At the r2SCAN meta-GGA level, boron monoarsenide (BAs) (F-43m, #216) (stretched along [100] with all other stress components relaxed to a constant 8 GPa hydrostatic pressure, stress and strain in excess of their hydrostatic values) shows a shortest B–As bond length at peak stress among bonds present in the unstrained crystal of 2.24 Å and a max. B-As interatomic distance at max. stress (zero-strain neighbor list) of 2.24 Å.